At the r2SCAN+rVV10 level, Rb2HCl (R-3m) shows a formation energy of -1.27 eV per atom.

According to r2SCAN, GaBF4 (Pnma) has a formation energy of -2.63 eV per atom.

At the r2SCAN level, Ta6WMo (I4/mmm) shows a formation energy of -0.07 eV per atom.

According to r2SCAN, Ca2Ge(PO4)2·2H2O (P-1) has a formation energy of -2.14 eV per atom.

At the r2SCAN+rVV10 level, RbAgNpS3 (Cmcm) shows a formation energy of -1.44 eV per atom.

At the r2SCAN level, Na2AlUS5 (Cmc2_1) shows a formation energy of -1.43 eV per atom.

At the r2SCAN level, TiTcRuSb (F-43m) shows a formation energy of -0.55 eV per atom.

At the r2SCAN+rVV10 level, LaCu2Sb2O4Se2 (I4/mmm) shows a formation energy of -1.50 eV per atom.

At the r2SCAN+U level, TlMnPuBr6 (P-31c) shows a formation energy of -1.52 eV per atom.

At the r2SCAN+rVV10 level, Rb3AgCu2Cl8 (P-3m1) shows a formation energy of -1.41 eV per atom.

At the r2SCAN+rVV10 level, C30H48O2 (P-1) shows a formation energy of -0.18 eV per atom.

According to r2SCAN+rVV10, C18H13NO4 (P-1) has a formation energy of -0.19 eV per atom.